Compound, Space group, Case, Functional, Remark, Result
CeY3Ag2, P4/mmm, -, HSE06, "doubtful: the average over energy may be far from the value at the Fermi level itself, and can even change the other way", average DOS within approximately ±0.4 eV of the Fermi level 0.815 states/eV per atom
AlGa11, Cm, -, PET-OMAD-S (machine-learned potential), -, modulus of rigidity (Hill average) 21.97 GPa; Hill-averaged Young's modulus 57.38 GPa; frequency of the highest optical mode at Γ in the computed cell 357.3 cm^-1; ν_VRH 0.306; longitudinal wave velocity of the polycrystalline aggregate 3.918 km s⁻¹; transverse elastic wave velocity in the polycrystal 2.071 km s⁻¹
Ga3NAs2, P3m1, "+2.4% biaxial strain in the (10-10) plane, other dimensions held", HSE06, -, average DOS within approximately ±0.2 eV of the Fermi level 0.068 states/eV per atom; E_strain 13.31 meV/atom; average in-plane stress (tensile positive) 4.395 GPa
Ir4PdAuZn6, I4/mmm, -, PET-MAD-S 1.6 (machine-learned potential), -, mean atomic volume 13.9 A^3/atom
CdSnAsSb, R3m, +1.5% uniaxial strain along [0001], PET-OMat-S (machine-learned potential), -, E_strain 1.220 meV/atom; uniaxial stress (tension positive) 0.777 GPa
Ni2GeO4, Fd-3m, -1% biaxial strain in the (001) plane, PET-OMat-S (machine-learned potential), -, mean atomic volume 10.2 A^3/atom
Mg2La2Cu2Si3Ge, C2, on the lattice of Mg2La2Ag2Si3Ge, HSE06, -, calculated band gap Eg 0.00 eV
SrZn2AlSi, Imm2, -, r²SCAN+rVV10, -, mean atomic volume 19.3 A^3/atom